DFT results

Sr4GeSeI2 in P2/m | HSE | computed smallest direct gap 0.676 eV
Mg2SnSiN4 in I-4 | r²SCAN (remark: without LO-TO splitting) | highest phonon wavenumber at q = 0 (without LO–TO splitting) 787 cm^-1
MgCdAt4 in I41/a | r2SCAN+D3(BJ) | formation energy from the elements -0.98 eV per atom
α-anhydrous magnesium sulfate | HSE06+BSE | ground-state direct-exciton binding energy 1.222 eV | n_BSE(589 nm) 1.661 [expt.: refractive index 1.56 (orthorhombic, at 589 nm, single value)]